Computed values

[r²SCAN+rVV10] dimerized Si(100) slab (2×1 reconstruction, one terminal H per dimer atom), band of the C-C stretch of CH3 bonded to C (mixed with the N-C stretch of CH2 bonded to C and N; the 3rd highest in wavenumber of 3 such; 2 modes per cell) at the reacting site after the step Si-H* + Hf(NEtMe)4 → Si-Hf(NEtMe)3* + HNEtMe, 1.2 nm² supercell (remark: the product may have lower forms): min. harmonic freq. in the band = 899 cm⁻¹, highest harmonic frequency in the band = 904 cm⁻¹
[r²SCAN+rVV10] α-cristobalite SiO2(101) with 4.9 single silanols per nm², band of the C-H stretch of CH bonded to two C and Ir (4 modes per cell) at the reacting site after the step O-H* + Ir(MeCp)(chd) → O-Ir(chd)* + MeCpH (chd = 1,3-cyclohexadiene), 1.6 nm² cell (remark: such values missed their lab check in r2SCAN+rVV10; the product may have lower forms): min. harmonic freq. in the band = 3111 cm⁻¹, highest harmonic frequency in the band = 3176 cm⁻¹, harmonic wavenumber ν̃ probed by a surface-normal electric field = 3172 cm⁻¹, ν̃_harm for in-plane polarised light = 3130 cm⁻¹
[r²SCAN+rVV10] NH₂/NH-terminated β-Si₃N₄(0001) (6.0 NH₂ nm⁻², 6.0 NH nm⁻²), band of the scissor of NH2 bonded to Hf (mixed with the scissor of NH2 bonded to Hf and Si; scissor of NH2 bonded to Si; 2 modes per cell) at the reacting site before the step N-HfCl(NH2)2* + NH3 → N-Hf(NH2)3* + HCl (earlier: HfCl4 binds at N-H and loses Cl as HCl, then NH3 replaces the grafted group's Cl with NH2, releasing HCl (twice)), 1.5 nm² supercell (remark: such values missed their lab check in r2SCAN+rVV10): min. harmonic freq. in the band = 1539 cm⁻¹, highest harmonic frequency in the band = 1549 cm⁻¹, harmonic wavenumber ν̃ probed by a surface-normal electric field = 1549 cm⁻¹, ν̃_harm for in-plane polarised light = 1540 cm⁻¹
[r²SCAN+rVV10] bare Ir(111), band of the antisymmetric deformation of CH3 bonded to Al (2 modes per cell) at the reacting site before the step Cl* + AlMe2* → AlMe2Cl (earlier: AlMe2Cl monomer dissociates at its bond to Cl), 1.0 nm² cell (remark: such values missed their lab check in r2SCAN+rVV10): min. harmonic freq. in the band = 1424 cm⁻¹, highest harmonic frequency in the band = 1430 cm⁻¹